Calculated properties

According to r2SCANh, InSbS<sub>4</sub> (P2/m) has a calculated energy band gap of 1.10 eV.